Relaxed structures from a DFT study of the aqueous cleavage of the Si-Si bond of Si(SiH3)(OH)2-SiH3 (a cluster model of silicon) by HF; 1 further explicit water

They can include metastable forms and fragments. Learned potentials proposed many of the starting structures.

The reactants' complex (1 F, 11 H, 3 O and 3 Si atoms, singlet), relaxed in B3LYP-D4 in a continuum of water:
18
pbc="F F F"
O 0.577 -1.337 -0.062
Si 0.324 0.185 0.603
O 1.091 1.343 -0.301
Si 1.266 0.345 2.752
Si -2.016 0.421 0.495
F 0.313 1.089 -2.957
O -0.021 -1.307 -2.762
H 1.445 -1.759 0.049
H 0.846 1.413 -1.248
H 1.045 1.708 3.302
H 2.729 0.079 2.697
H 0.631 -0.646 3.66
H -2.68 -0.606 1.341
H -2.485 0.26 -0.907
H -2.419 1.768 0.98
H -0.945 -1.564 -2.914
H 0.151 -1.48 -1.804
H 0.147 0.087 -2.923

The products' complex (1 F, 11 H, 3 O and 3 Si atoms, singlet), relaxed in B3LYP-D4 in a continuum of water:
18
pbc="F F F"
O -1.953 -1.998 0.319
Si -1.288 -0.687 1.047
O 0.296 -0.945 1.288
Si -1.766 1.354 0.002
Si 1.487 -0.883 -1.949
F -2.05 -0.695 2.483
O 1.969 1.108 1.563
H -1.614 -2.271 -0.548
H 0.094 -1.392 -1.924
H -1.033 2.454 0.682
H -3.225 1.625 0.069
H -1.346 1.297 -1.42
H 1.953 -0.822 -3.357
H 1.53 0.477 -1.361
H 2.367 -1.794 -1.18
H 2.028 1.551 0.7
H 0.915 -0.172 1.419
H 1.635 1.792 2.166

An intermediate (1 F, 11 H, 3 O and 3 Si atoms, singlet), relaxed in B3LYP-D4 in a continuum of water:
18
pbc="F F F"
O -0.089 -0.032 1.467
Si 0.487 0.019 -0.252
O -1.157 0.272 -0.751
Si 0.867 -2.092 -1.232
Si 1.233 2.067 -1.136
F 2.081 -0.13 0.527
O -2.46 0.218 2.329
H -1.067 0.07 1.791
H -1.775 -0.463 -0.615
H -0.312 -2.645 -1.959
H 1.984 -2.011 -2.216
H 1.269 -3.1 -0.21
H 0.258 2.762 -2.021
H 1.572 3.008 -0.028
H 2.485 1.875 -1.923
H -2.937 0.917 1.852
H 0.54 -0.147 2.198
H -2.98 -0.589 2.179

An intermediate (1 F, 11 H, 3 O and 3 Si atoms, singlet), relaxed in B3LYP-D4 in a continuum of water:
18
pbc="F F F"
O 0.444 -0.723 -1.115
Si -0.52 0.56 -1.217
O -0.55 1.294 0.286
Si 0.115 2.033 -2.915
Si 0.143 -2.819 1.289
F -2.06 0.103 -1.473
O 0.439 0.455 2.452
H 0.338 -1.447 -0.371
H -1.116 2.07 0.436
H 1.516 2.464 -2.683
H 0.013 1.351 -4.23
H -0.777 3.221 -2.901
H -1.12 -3.596 1.617
H 1.167 -3.859 1.713
H 0.177 -2.034 2.622
H 1.394 0.662 2.48
H 0.35 -0.548 2.453
H 0.049 0.814 1.556
